In-Zn-O in the amorphous phase (In:Zn at. ratio 1:3), Zn atom (bonded to 4 O; 3.73 Å from the defect) at an O vacancy holding two H (charge 0; as two H on metals; the missing O was bonded to 4 Zn; nearest metals Zn at 1.7 Å, Zn at 2.0 Å, Zn at 2.5 Å, Zn at 3.1 Å and Zn at 3.4 Å) by LAK on r2SCAN geometries (remark: such values missed their lab check; a learned potential made the glass; includes a lasting rearrangement of the glass) → quadrupole coupling C_Q of ⁶⁷Zn -11.5 MHz
amorphous In-Zn oxide (In:Zn = 2:1), Zn atom (bonded to 4 O at 1.90 to 1.99 Å), defect-free, quenched sample 7 by LAK on r2SCAN geometries (remark: such values missed their lab check; a learned potential made the glass) → quadrupole coupling C_Q of ⁶⁷Zn 19.8 MHz
amorphous oxide with a metal composition of In:Ga:Zn = 2:1:3, Zn atom (bonded to 4 O; 3.86 Å from the defect) at an O vacancy holding two H (charge 0; as two H on metals; the missing O was bonded to 3 In and 1 Zn; nearest metals In at 2.0 Å, In at 2.1 Å, Zn at 2.5 Å, In at 2.6 Å and Zn at 3.2 Å) by LAK on r2SCAN geometries (remark: such values missed their lab check; a learned potential made the glass) → quadrupole coupling C_Q of ⁶⁷Zn 23.5 MHz
Ga-Zn-O in the amorphous phase (Ga:Zn at. ratio 1:1), Zn atom (neighbours O at 1.91, 1.98, 2.00 and 2.04 Å; nearest metal Ga at 3.11 Å; 2.27 Å from the defect) at interstitial H (charge +1; as a hydroxyl; nearest metals Zn at 2.3 Å, Ga at 2.3 Å, Zn at 2.4 Å, Ga at 2.6 Å and Ga at 2.6 Å) by LAK on r2SCAN geometries (remark: such values missed their lab check; a learned potential made the glass) → quadrupole coupling C_Q of ⁶⁷Zn -22.4 MHz, field-gradient asymmetry η 0.22
In-Zn-O in the amorphous phase (In:Zn at. ratio 1:1), Zn atom (bonded to 6 O; 3.80 Å from the defect) at an O vacancy holding one H (charge +1; as H on metal; the missing O was bonded to 1 In and 3 Zn; nearest metals Zn at 2.0 Å, In at 2.2 Å, Zn at 2.3 Å, In at 3.0 Å and Zn at 3.1 Å) by HSE06 on r2SCAN geometries (remark: such values missed their lab check; a learned potential made the glass; includes a lasting rearrangement of the glass) → quadrupole coupling C_Q of ⁶⁷Zn 8.9 MHz
Ga-Zn-O in the amorphous phase (Ga:Zn at. ratio 1:2), Zn atom (bonded to 4 O at 1.94 to 2.11 Å), defect-free, melt-quenched sample 7 by r2SCAN with semicore states (remark: such values missed their lab check; a learned potential made the glass) → quadrupole coupling C_Q of ⁶⁷Zn 32.2 MHz
In-Zn-O in the amorphous phase (In:Zn at. ratio 1:2), Zn atom (bonded to 4 O; 3.11 Å from the defect) at interstitial H (charge +1; as a hydroxyl; nearest metals Zn at 2.2 Å, In at 2.5 Å, In at 2.7 Å, Zn at 2.8 Å and Zn at 2.9 Å) by r2SCAN meta-GGA (remark: such values missed their lab check; a learned potential made the glass) → quadrupole coupling C_Q of ⁶⁷Zn -7.3 MHz, field-gradient asymmetry η 0.83
amorphous phase of InGaZnO₄ (3 K/ps quench), Zn atom (bonded to 4 O; 3.24 Å from the defect) at an O vacancy holding one H (charge -1; as H on metal; the missing O was bonded to 3 Ga; nearest metals Ga at 1.7 Å, Ga at 2.0 Å, Ga at 2.2 Å, Ga at 3.0 Å and Zn at 3.3 Å) by HSE06 on r2SCAN geometries (remark: such values missed their lab check; a learned potential made the glass; metals trap two of the electrons, and in HSE06 such forms are almost never as stable as charge +1) → quadrupole coupling C_Q of ⁶⁷Zn 15.3 MHz
Ga-Zn-O in the amorphous phase (Ga:Zn at. ratio 1:5), Zn atom (bonded to 4 O; 2.61 Å from the defect) at interstitial H (charge +1; as a hydroxyl; nearest metals Ga at 2.5 Å, Zn at 2.6 Å, Zn at 2.9 Å, Zn at 2.9 Å and Zn at 3.0 Å) by LAK on r2SCAN geometries (remark: such values missed their lab check; a learned potential made the glass) → quadrupole coupling C_Q of ⁶⁷Zn 26.5 MHz
amorphous Ga-Zn oxide (Ga:Zn = 5:1), Zn atom (bonded to 5 O; 3.85 Å from the defect) at an O vacancy (charge +2; the missing O was bonded to 3 Ga; nearest metals Ga at 1.9 Å, Ga at 2.8 Å, Ga at 2.9 Å, Ga at 3.1 Å and Ga at 3.6 Å) by HSE06 on r2SCAN geometries (remark: such values missed their lab check; a learned potential made the glass; includes a lasting rearrangement of the glass) → quadrupole coupling C_Q of ⁶⁷Zn 22.0 MHz
amorphous oxide with a metal composition of In:Ga:Zn = 4:2:3, Zn atom (with a share of the trapped electrons; neighbours O at 1.86, 2.00 and 2.21 Å; nearest metal In at 2.60 Å; 1.64 Å from the defect) at an O vacancy with one H 3.7 Å away (charge -1; as H on metal; the missing O was bonded to 1 In, 1 Ga and 2 Zn; the metals nearest to the vacant site are Zn at 1.6 Å, In at 2.0 Å, In at 2.2 Å, Zn at 2.3 Å and Ga at 3.0 Å) by LAK on r2SCAN geometries (remark: such values missed their lab check; a learned potential made the glass; it may ionize in a larger cell; metals trap two of the electrons, and in HSE06 such forms are almost never as stable as charge +1; the sign means little, as η is near 1) → quadrupole coupling C_Q of ⁶⁷Zn -26.5 MHz, field-gradient asymmetry η 0.94
In-Zn-O in the amorphous phase (In:Zn at. ratio 1:5), Zn atom (bonded to 4 O; 3.38 Å from the defect) at an O vacancy (charge 0; the missing O was bonded to 1 In and 3 Zn; nearest metals Zn at 1.3 Å, Zn at 1.5 Å, Zn at 2.1 Å, In at 2.6 Å and In at 3.4 Å) by HSE06 on r2SCAN geometries (remark: such values missed their lab check; a learned potential made the glass; includes a lasting rearrangement of the glass) → quadrupole coupling C_Q of ⁶⁷Zn 13.9 MHz
Ga-Zn-O in the amorphous phase (Ga:Zn at. ratio 2:1), Zn atom (bonded to 4 O at 1.84 to 2.07 Å), defect-free, melt-quenched sample 5 by r2SCAN with semicore states (remark: such values missed their lab check; a learned potential made the glass) → quadrupole coupling C_Q of ⁶⁷Zn -30.4 MHz
amorphous oxide with a metal composition of In:Ga:Zn = 2:1:2, Zn atom (bonded to 3 O; to 4 O without the defect; 1.54 Å from the defect) at an O vacancy with one H 2.2 Å away (charge -1; as H on metal; the missing O was bonded to 1 In and 3 Zn; the metals nearest to the vacant site are Zn at 1.5 Å, In at 1.9 Å, Zn at 2.4 Å, Zn at 2.5 Å and Zn at 3.7 Å) by r2SCAN meta-GGA (remark: such values missed their lab check; a learned potential made the glass; metals trap two of the electrons, and in HSE06 such forms are almost never as stable as charge +1) → quadrupole coupling C_Q of ⁶⁷Zn 12.2 MHz, field-gradient asymmetry η 0.57
amorphous oxide with a metal composition of In:Ga:Zn = 1:3:6, Zn atom (bonded to 4 O; 3.70 Å from the defect) at an O vacancy with one H 2.5 Å away (charge -1; as H on metal; the missing O was bonded to 1 Ga and 2 Zn; the metals nearest to the vacant site are Zn at 1.3 Å, Ga at 1.7 Å, Ga at 2.8 Å, Zn at 2.9 Å and Zn at 3.4 Å) by LAK on r2SCAN geometries (remark: such values missed their lab check; a learned potential made the glass; metals trap two of the electrons, and in HSE06 such forms are almost never as stable as charge +1) → quadrupole coupling C_Q of ⁶⁷Zn 32.3 MHz
amorphous oxide with a metal composition of In:Ga:Zn = 5:1:6, Zn atom (bonded to 4 O; 3.32 Å from the defect) at an O vacancy (charge 0; the missing O was bonded to 2 In and 2 Zn; nearest metals In at 1.6 Å, In at 1.9 Å, Zn at 2.3 Å, Zn at 2.7 Å and Zn at 2.9 Å) by r2SCAN meta-GGA (remark: such values missed their lab check; a learned potential made the glass) → quadrupole coupling C_Q of ⁶⁷Zn -18.8 MHz, field-gradient asymmetry η 0.85